We ran PBEsol on trigonal CaSnSeO6 (P312, No. 149) and found that its incompressibility is 108 GPa.
When monoclinic Sn4PbGeS2Te4 (Cm, No. 8) is calculated with PET-OMat-S (machine-learned potential), the incompressibility is 27 GPa.
When tetragonal PdO (P42/mmc) is calculated with r2SCAN, the incompressibility is 181 GPa.
We ran PBEsol on hexagonal LaRhGe (P-6m2, No. 187) and found that its incompressibility is 101 GPa.
We ran PBEsol+D3(BJ)-ATM on cubic MgHfIrIn (F-43m, No. 216) and found that its incompressibility is 158 GPa.
When cubic TiIrRhCd (F-43m, No. 216) is calculated with PET-OMat-S (machine-learned potential), the incompressibility is 187 GPa.
We ran MACE-MPA-0+D3(BJ) (machine-learned potential) on monoclinic Zr2TiS3H3Cl3 (Cm, No. 8) and found that its incompressibility is 48 GPa.
When tetragonal Pd3Al (I4/mcm, No. 140) is calculated with HSE06, the incompressibility is 167 GPa.